Q: What does HSE06-D3(BJ)//r2SCAN+rVV10 give for the reaction O-VCl3* + H2O → O-VCl2(OH)* + HCl (co-reactant's ligand exchange; following O-H* + VCl4 → O-VCl3* + HCl; the grafted V is bonded to one O and one OH of the surface) on hydroxylated α-cristobalite SiO2(101) with 4.9 single silanols per nm² (1.63 nm² simulation cell) (remark: not checked against measurements)?
A: The reactant adsorption energy (negative if bound) is -1.04 eV, the energy change on going from the separated reactants to the separated products is 0.09 eV, the reaction energy from separated reactants to separated products, best site found is -0.01 eV, the energy of reaction from isolated reactants to adsorbed products, before any product desorbs is -0.40 eV and the E_des of the gaseous product is 0.49 eV.

Task: estimate the HSE06-D3(BJ)//r2SCAN+rVV10 result for the etch step (*Si)3Si(OH) + HF(g) → (*Si)2SiF(OH) + *SiH (HF breaking the Si-Si back bond) on OH-passivated Si(111) with one OH per outermost Si atom (lateral cell size: 1.15 nm²) (remark: not checked against measurements).
Answer: E_ads of the reactant (negative if bound) -0.74 eV and energy of the product state with respect to the non-interacting reactants -0.57 eV

Q: What does RPBE//r2SCAN+rVV10 give for the reaction H2O(g) → OH* + H* (dissociative adsorption; OH goes to the Ge adatom and H to the Ge rest atom) at an adatom and the nearest rest atom (bare Ge and bare Ge) on clean Ge(111)-2×2 with adatoms (1.66 nm² cell) (remark: not checked against measurements)?
A: The reactant adsorption energy (negative if bound) is -0.04 eV and the overall reaction energy, from the separated reactants to the product is -0.30 eV.